## wurtzite ZnO (space group P6$_{3}$mc), Co at an interstitial site (Co$_{\mathrm{i}}$)
r²SCAN results
distance from the Co atom to its nearest neighbour, O (charge +3): 1.78 Å
distance from the Co atom to its nearest neighbour, O (charge +2): 2.00 Å
distance from the Co atom to its nearest neighbour, O (charge +1): 1.79 Å

## tetragonal BaTiO$_{3}$, substitutional Co on the Ba site (CoBa)
DD-RSH-CAM results
remark: the perfect host is probably unstable at 0 K
distance from the Co atom to its nearest neighbour, O (charge +3): 1.84 Å
displacement of the Co atom from the lattice site (charge +3): 1.42 Å
distance from the Co atom to its nearest neighbour, O (charge +1): 1.89 Å
displacement of the Co atom from the lattice site (charge +1): 1.30 Å
distance from the Co atom to its nearest neighbour, O (charge 0): 2.04 Å
displacement of the Co atom from the lattice site (charge 0): 1.15 Å

## rutile SnO2 (space group P42/mnm), Co on Sn's site
r²SCAN results
distance from the Co atom to its nearest neighbour, O (charge 0): 1.91 Å
displacement of the Co atom from the lattice site (charge 0): 0.00 Å

## wurtzite BeO, substitutional Co on the Be site (CoBe)
HSE06 results
distance from the Co atom to its nearest neighbour, O (charge +1): 1.80 Å
displacement of the Co atom from the lattice site (charge +1): 0.07 Å
distance from the Co atom to its nearest neighbour, O (charge 0): 1.88 Å
displacement of the Co atom from the lattice site (charge 0): 0.03 Å
distance from the Co atom to its nearest neighbour, O (charge -1): 1.91 Å
displacement of the Co atom from the lattice site (charge -1): 0.10 Å

## α-Al$_{2}$O$_{3}$, substitutional Co on the Al site (CoAl)
r²SCAN results
distance from the Co atom to its nearest neighbour, O (charge -2): 2.04 Å
displacement of the Co atom from the lattice site (charge -2): 0.06 Å

## orthorhombic Si$_{2}$ON$_{2}$ (space group Cmc2$_{1}$), substitutional Co on the Si site (CoSi)
DD-RSH-CAM results
distance from the Co atom to its nearest neighbour, O (charge 0): 1.75 Å
displacement of the Co atom from the lattice site (charge 0): 0.22 Å
distance from the Co atom to its nearest neighbour, O (charge -1): 1.78 Å
displacement of the Co atom from the lattice site (charge -1): 0.11 Å
distance from the Co atom to its nearest neighbour, O (charge -2): 1.86 Å
displacement of the Co atom from the lattice site (charge -2): 0.14 Å

## rhombohedral ZnInGaO$_{4}$ (space group R3m), substitutional Co on the Ga site (CoGa)
HSE06 results
distance from the Co atom to its nearest neighbour, O (charge +1): 1.81 Å
displacement of the Co atom from the lattice site (charge +1): 0.04 Å
distance from the Co atom to its nearest neighbour, O (charge 0): 1.86 Å
displacement of the Co atom from the lattice site (charge 0): 0.04 Å
distance from the Co atom to its nearest neighbour, O (charge -1): 2.01 Å
displacement of the Co atom from the lattice site (charge -1): 0.10 Å

## rutile GeO2 (space group P42/mnm), Co on Ge's site
HSE06 results
remark: this charge state isn't settled
distance from the Co atom to its nearest neighbour, O (charge 0): 1.86 Å
displacement of the Co atom from the lattice site (charge 0): 0.00 Å
distance from the Co atom to its nearest neighbour, O (charge -1): 1.89 Å
displacement of the Co atom from the lattice site (charge -1): 0.00 Å
distance from the Co atom to its nearest neighbour, O (charge -2): 2.01 Å
displacement of the Co atom from the lattice site (charge -2): 0.00 Å